Computed values

crystal  space group  case  method  remark  result
MgYSc$_4$  P4/mmm  -  r2SCAN  -  cell parameter a 3.413 Å; unit-cell edge length c 13.31 Å; ρ$_{calc}$ 3.139 g/cm^3; mean nearest-neighbour distance 3.231 Å; minimum atomic pair distance r$_{min}$ 3.164 Å
triclinic CaGe$_2$O$_5$  -  $\mathrm{Pt_{Ca}}$, 1 out of 4  mBEEF  doubtful: it includes the strain energy of another functional's geometry  substitutional energy 9.18 eV
Mn$_4$PSb$_2$As  Pm  -  PBEsol  -  average distance from Sb to its 6 nearest neighbors 2.568 Å
Fe$_2$Ir$_5$Ni$_2$  -  slab cut parallel to the (001) plane, ca. 11 Å thick, in the ordered crystal's own setting, outermost Fe sites occupied by Ru  PBEsol  -  theoretical band-gap energy 0.00 eV
Ca$_4$RhAu$_3$  R$\bar{3}$m  $\mathrm{Rh_{Au}}^{×}$ (14-fold site), 32-atom supercell, referenced to the pure elements  PET-MAD-S 1.6 (machine-learned potential)  -  formation enthalpy 1.04 eV
HfTiCu  P4/mmm  -  PBEsol  -  density of states N(E) averaged over approximately E$_F$ ± 0.4 eV 0.719 states/eV per atom
Bi$_4$CN$_{35}$  P1  -  LDA  -  maximum atom-resolved spin moment 0.311 μB
lead hexafluorozirconate (PbZrF$_6$)  Cmme  (110) facet, thickness t = 15.6 Å  vdW-DF3-opt1  -  electron affinity χ 3.48 eV
NbV$_5$W$_4$  P4/mmm  (110) facet, thickness t = 8.6 Å  PBEsol  -  theoretical band-gap energy 0.00 eV
Ti$_3$InS$_6$  P$\bar{3}$m1  $\mathrm{O_{S}}$ (site 1 of 3), 1 out of 24  r2SCAN+rVV10  -  cell parameter a 3.383 Å; unit-cell edge length c 19.66 Å; average nearest-neighbor distance at the 3-coordinate dopant site 2.001 Å; atomic volume change ΔΩ/Ω$_0$ -1.044 %
Pd$_2$Au$_3$In$_8$  Cmmm  (100) facet, thickness t = 9.2 Å  N12  -  surface energy per unit area 0.57 J/m^2
Ca$_3$PdAg$_2$  P4/mmm  $\mathrm{V_{Ag}}^{×}$, 24 atoms per supercell  BEEF-vdW  -  density of states N(E) averaged over approximately E$_F$ ± 0.4 eV 0.578 states/eV per atom